DFT results

LaNi₂AsN (Cmcm) by r²SCAN → rms atomic displacement of lanthanum per Cartesian direction at 0 K 0.033 Å, rms atomic displacement of nickel per Cartesian direction at 0 K 0.043 Å, rms atomic displacement of arsenic per Cartesian direction at 0 K 0.037 Å, rms atomic displacement of nitrogen per Cartesian direction at 0 K 0.060 Å